DFT results

BaZrO3 (perovskite, 8 f.u. cell, 1 Nb in place of Zr, 1 N in place of O), minimum-energy configuration among those examined, symmetry P4, at zero applied stress by PBEsol (remark: not checked against measurements) -> lowest zone-center optical phonon (40-atom cell, no LO-TO splitting) 41 cm-1, highest zone-center optical phonon (40-atom cell, no LO-TO splitting) 868 cm-1
perovskite PbTiO3 with 1 Zr for Ti in 8 formula units, stress-free, space group P4mm by PBEsol (remark: not checked against measurements; functionals give different forms of the perovskite cell) -> lowest zone-center optical phonon (40-atom cell, no LO-TO splitting) 48 cm-1, highest zone-center optical phonon (40-atom cell, no LO-TO splitting) 827 cm-1
periodic stack of TiO2 and SnO2 (100) layers sharing one rutile lattice, m = 7 and n = 1 cation layers, stress σ = 0, P2 by PBEsol (remark: not checked against measurements; the rutile cell can't hold a distortion that may lower it) -> lowest zone-center optical phonon (48-atom cell, no LO-TO splitting) 53 cm-1, highest zone-center optical phonon (48-atom cell, no LO-TO splitting) 793 cm-1
rutile-type TiO2 with 3 Ta and 1 Li substituted on the Ti sublattice per 16-formula-unit cell, energetically most favorable arrangement found, stress-free monoclinic cell (Cm) by PBEsol (remark: not checked against measurements; the rutile cell can't hold a distortion that may lower it) -> lowest zone-center optical phonon (48-atom cell, no LO-TO splitting) 43 cm-1, highest zone-center optical phonon (48-atom cell, no LO-TO splitting) 874 cm-1